{"compound": "Li7Sn2", "space_group": "Cmmm", "method": "r2SCAN, from the optical spectrum", "free-carrier plasma energy [eV]": 2.49}
{"compound": "Na4Bi2Te", "space_group": "I4/mmm", "method": "r2SCAN, from the optical spectrum", "free-carrier plasma energy [eV]": 5.19}
{"compound": "TiSBr", "space_group": "Pmmn", "method": "r2SCAN, from the optical spectrum", "free-carrier plasma energy [eV]": 3.41}
{"compound": "CuAu2Zn", "space_group": "Fm-3m", "method": "r2SCAN, from the optical spectrum", "free-carrier plasma energy [eV]": 9.43}